- Sc$_2$HfZrCN$_3$ [R3m]: r2SCAN net magnetic moment μ 0.00 μB per atom
- SrY$_9$Ga$_2$S$_8$(0 1 0) surface [P2/m]: r2SCAN (remark: on the Sr2Y3GaS4 side of (010), N next to Y, H to Ga and Y) energy barrier for NH$_3$ dissociation from the molecularly adsorbed state (r²SCAN) 0.78 eV, transition-state energy E$_{TS}$ for dissociative adsorption of NH$_3$ (r²SCAN) -0.1 eV
- AcW$_4$Mo$_2$N$_9$ [Cm]: r2SCAN formation enthalpy -0.70 eV per atom
- B8 AlAs(10-11) surface: r2SCAN E$_{vac}$ − E$_F$ 5.04 eV